Calculated properties

rock-salt AlSb [Fm-3m], at 0.5 GPa | BLYP+SOC | DOS near EF (about ±0.2 eV): 0.510 states/eV per atom | mean Fermi speed: 8.786 10⁵ m/s
Al4AsSb3 [Cmmm] | PBE | DOS near EF (about ±0.2 eV): 0.467 states/eV per atom
Ni2GeSi [P21/m] | PBEsol | DOS near EF (about ±0.2 eV): 0.291 states/eV per atom
La3AlC [Pm-3m], on the lattice of La3InC | PBEsol | DOS near EF (about ±0.2 eV): 0.805 states/eV per atom
Fe2Pd [I4/mmm] | PBEsol | DOS near EF (about ±0.2 eV): 0.819 states/eV per atom | mean Fermi speed: 3.476 10⁵ m/s | largest single-site spin moment (m_max): 2.717 Bohr magnetons
Ru3Ge2 [P-6m2] | LDA (VWN) (remark: doubtful: the average over energy may be far from the value at the Fermi level itself, and can even change the other way) | DOS near EF (about ±0.2 eV): 1.192 states/eV per atom
ZrFeAuIn [P4mm] | PBE | DOS near EF (about ±0.2 eV): 0.570 states/eV per atom | mean Fermi speed: 3.545 10⁵ m/s | largest single-site spin moment (m_max): 1.741 Bohr magnetons
Co7Cu [C2/m], +1% uniaxial strain along [001] | WC | DOS near EF (about ±0.2 eV): 1.083 states/eV per atom | spin polarization near the Fermi level: -71.96 % | largest single-site spin moment (m_max): 1.670 Bohr magnetons